First-principles data

ordered SnS0.25Se1.75 (space group P3m1) was studied in rVV10, where its bulk modulus equals 35 GPa.
MgInAlO4 (space group Imma) was studied in MACE-MPA-0 (machine-learned potential), where its bulk modulus equals 157 GPa.
Br2Mg2Se (space group P-3m1) was studied in PET-OMAD-S+D3(BJ) (machine-learned potential), where its bulk modulus equals 34 GPa.
Within PBEsol, C2N2Ti7Zr (space group Imm2) is found to have a bulk modulus of 202 GPa.
Cd2MgTe4Zn (space group I-4) was studied in PET-MAD-S 1.6 (machine-learned potential), where its bulk modulus equals 40 GPa.
AsB4P2Sb (space group R3m) was studied in PBEsol, where its bulk modulus equals 141 GPa.
Within GAM, AlInPSb (space group P2221) is found to have a bulk modulus of 50 GPa.
Sc2TiN3 (space group I4/mmm) was studied in PBEsol, where its bulk modulus equals 237 GPa.
In2KPbRbSn (space group Imm2) was studied in MACE-MPA-0 (machine-learned potential), where its bulk modulus equals 14 GPa.
Within SevenNet-l3i5 (machine-learned potential), Cu2Hf3Rh (space group P4/mmm) is found to have a bulk modulus of 152 GPa.
Within PBEsol, Li2NaSb2Y (space group P-3m1) is found to have a bulk modulus of 42 GPa.
La6OSTe4 (space group C2/m) was studied in PBEsol, where its bulk modulus equals 71 GPa.